Computed values

Task: estimate the DFT (LDA) result for the (100) surface of SrTeF6 [C2/m] (4.5 Å film).
Answer: VBM depth below vacuum 7.0 eV

Q: What does DFT-PBEsol give for gallium replacing boron (GaB) in platinum boride PtB [R-3m] (1 out of 14)?
A: The DOS within ~0.4 eV of E$_{F}$ is 0.257 states/eV per atom.

Q: What does DFT (r2SCAN) give for Na substituting for Si in stishovite (SiO2) [P42/mnm] (1 in 16)?
A: The energy of substitution is 11.6 eV.

Task: estimate the vdW-DF3-opt2 result for a film, in (110) orientation, of intermetallic ZrRhCuIn (about 9 Å thick, with cobalt in place of the outermost copper).
Answer: work function 4.2 eV